Computed values

1. suredaite (PbSnS₃): r²SCAN+rVV10 mean phonon frequency (Pb) 61 cm-1, mean phonon frequency (Sn) 134 cm-1, mean phonon frequency (S) 231 cm-1
2. Nb10Si6C in P-31m: r²SCAN mean phonon frequency (Nb) 195 cm-1, mean phonon frequency (Si) 326 cm-1, mean phonon frequency (C) 546 cm-1
3. zinc-blende BP in F-43m: r²SCAN mean phonon frequency (B) 686 cm-1, mean phonon frequency (P) 417 cm-1
4. ZnIn2SnSb4 in I-42m: r²SCAN+rVV10 mean phonon frequency 123 cm-1, Debye temperature of the mean phonon frequency 236 K, widest phonon gap 0 cm-1, zero point energy 22.8 meV/atom, isochoric specific heat at 298 K 0.214 J/(g K)
5. barite-type BaBeF₄: r²SCAN mean phonon frequency (Ba) 98 cm-1, mean phonon frequency (Be) 731 cm-1, mean phonon frequency (F) 286 cm-1
6. orthorhombic SrTb₂S₄ in Pnma, orthorhombic: r²SCAN mean phonon frequency (Sr) 105 cm-1, mean phonon frequency (Tb) 108 cm-1, mean phonon frequency (S) 224 cm-1
7. BaAu2VSe4 in I222: r²SCAN+rVV10 mean phonon frequency 124 cm-1, Debye temperature of the mean phonon frequency 238 K, widest phonon gap 59 cm-1, zero point energy 23.1 meV/atom, isochoric specific heat at 298 K 0.212 J/(g K)
8. KAu(IO3)4 in C2: r²SCAN mean phonon frequency (K) 101 cm-1, mean phonon frequency (Au) 151 cm-1, mean phonon frequency (I) 188 cm-1, mean phonon frequency (O) 413 cm-1